Simulation summary

At the HSE level, Sc-site Mg (Mg_Sc) (site 2 of 3) in tetragonal Zn4Sc3La (P4/mmm) (on 1 of 12 sublattice sites) shows a density of states within about 0.4 eV of the Fermi level of 0.614 states/eV per atom.
According to HSE, Ti-site Sc (Sc_Ti) (site 1 of 2) in trigonal Ti2NbTa3C6 (P3m1) (on 1 of 8 sublattice sites) has a density of states within about 0.4 eV of the Fermi level of 0.254 states/eV per atom.
At the HISS level, SrMgCu2 (P63/mmc) shows a density of states within about 0.4 eV of the Fermi level of 0.389 states/eV per atom.
According to rSCAN, B-site Al (Al_B) in hexagonal Pt3B (P6_322) (on 1 of 6 sublattice sites) has a density of states within about 0.4 eV of the Fermi level of 0.464 states/eV per atom.
According to GGA-PBEsol, cubic V12GeAs3 (Fm-3) has a density of states within about 0.4 eV of the Fermi level of 0.992 states/eV per atom and an energy of mixing from V3Ge and V3As in the Pm-3n structure of -2.342 meV/atom.
According to r²SCAN, As-site Si (Si_As) in tetragonal Pd5MnAs (P4/mmm) (on 1 of 4 sublattice sites) has a density of states within about 0.4 eV of the Fermi level of 0.327 states/eV per atom, a spin polarisation near the Fermi level of 21.44 %, a net spin moment of the cell of 18.07 μB and a largest spin moment on one atom of 4.330 μB.
At the HISS+SOC level, a neutral Li interstitial defect (Li_i) in monoclinic Al5Ga3N7As (Cm) (32-atom host supercell) (remark: doubtful: the cell may not be fully relaxed) shows a density of states within about 0.4 eV of the Fermi level of 0.083 states/eV per atom.
At the HSE level, Sn-site Ge (Ge_Sn) (site 4 of 5) in monoclinic Sn5Cu6Au (Pm) (on 1 of 10 sublattice sites) shows a density of states within about 0.4 eV of the Fermi level of 0.271 states/eV per atom.
At the HSE level, Au-site Cu (Cu_Au) in A15 AuTa3 (on 1 of 8 sublattice sites) shows a density of states within about 0.4 eV of the Fermi level of 0.825 states/eV per atom.
According to GGA-PBEsol, neutral Hf on the Mg site (Hf_Mg) in cubic Fe4HfMg (F-43m) (24-atom host supercell) has a density of states within about 0.4 eV of the Fermi level of 0.836 states/eV per atom, a spin polarisation near the Fermi level of 3.75 %, a net spin moment of the cell of 22.74 μB and a largest spin moment on one atom of 1.627 μB.
According to vdW-DF3-opt2, triclinic NbTa3C (P-1) has a density of states within about 0.4 eV of the Fermi level of 0.664 states/eV per atom.
According to OFR2, a neutral Pt monovacancy (V_Pt) (next to 10 Pt and 2 Rh) in trigonal Pt7Rh2 (P-31m) (27-atom host supercell) has a density of states within about 0.4 eV of the Fermi level of 1.511 states/eV per atom.
At the GGA-PBEsol level, monoclinic Ru2O5 (C2/c) shows a density of states within about 0.4 eV of the Fermi level of 0.623 states/eV per atom.
According to r2SCAN+SOC, Ca-site Y (Y_Ca) in orthorhombic AgCaGe2 (Pnma) (on 1 of 8 sublattice sites) has a density of states within about 0.4 eV of the Fermi level of 0.245 states/eV per atom.
According to r2SCAN+D3(BJ), monoclinic InSbTe3 (P2/m) has a density of states within about 0.4 eV of the Fermi level of 0.335 states/eV per atom and an energy of mixing from In2Te3 and Sb2Te3 in the R-3m structure of -3.158 meV/atom.
At the r²SCAN level, La2Ag3CuSn4 (P-4m2) shows a density of states within about 0.4 eV of the Fermi level of 0.369 states/eV per atom.
At the GGA-PBEsol level, a neutral N interstitial defect (N_i) in tetragonal CuNiCaSi2 (I-4m2) (25-atom host supercell) shows a density of states within about 0.4 eV of the Fermi level of 0.393 states/eV per atom.
At the r²SCAN level, tetragonal Rh4MgCa2As3 (P-4m2) shows a density of states within about 0.4 eV of the Fermi level of 0.491 states/eV per atom.
At the r2SCAN+rVV10+SOC level, Ag-site Zn (Zn_Ag) (next to 5 Ag and 7 Au) in monoclinic Ag5Au7 (C2/m) (on 1 of 15 sublattice sites) (remark: doubtful) shows a density of states within about 0.4 eV of the Fermi level of 0.242 states/eV per atom.
According to GGA-PBEsol, a Pt substitutional (Pt_Sb) in A7 elemental antimony (on 1 of 32 sublattice sites) has a density of states within about 0.4 eV of the Fermi level of 0.382 states/eV per atom.
According to HSE, Cr-site Cu (Cu_Cr) in tetragonal CrMoNb6 (I4/mmm) (on 1 of 4 sublattice sites) has a density of states within about 0.4 eV of the Fermi level of 0.818 states/eV per atom.
At the N12 level, a neutral Au monovacancy (V_Au) in monoclinic AgAu2Pd6 (C2/m) (36-atom host supercell) shows a density of states within about 0.4 eV of the Fermi level of 1.293 states/eV per atom.
According to r²SCAN, Ga-site Tl (Tl_Ga) in GaTi2C MAX phase (P6_3/mmc) (on 1 of 8 sublattice sites) has a density of states within about 0.4 eV of the Fermi level of 0.355 states/eV per atom.
At the HSE level, Si-site Al (Al_Si) in anticotunnite dimagnesium silicide (on 1 of 16 sublattice sites) shows a density of states within about 0.4 eV of the Fermi level of 0.181 states/eV per atom.